An O atom (bonded to 3 In and 1 Ga; 2.53 Å from the defect) at an O vacancy holding one H (charge -1; as H on metal; the missing O was bonded to 2 In and 1 Zn; nearest metals In at 1.8 Å, In at 1.8 Å, Zn at 2.0 Å, Ga at 3.0 Å and Ga at 3.4 Å) in amorphous InGaZnO4 (cooled at 3 K/ps) was studied in r2SCAN (remark: not checked against measurements; a learned potential made the glass; metals trap two of the electrons, and in HSE06 such forms are almost never as stable as charge +1; without the cell's charged background, about 0.2 eV higher per unit of positive charge; with the core hole its sign may differ), where its initial-state O 1s binding-energy shift (relative to its element's mean in the defect-free film) equals 0.00 eV and its initial-state O 1s binding-energy shift (relative to the same atom without the defect) equals -0.25 eV.